DFT results

When tetragonal Zr2BaSrO6 [P4/mmm] ([001], [100] shear strain component = +2.25%) is calculated with rigid-ion Morse (force field), the energy relative to the unstrained cell is 1.743 meV/atom and the shear stress is 1.708 GPa.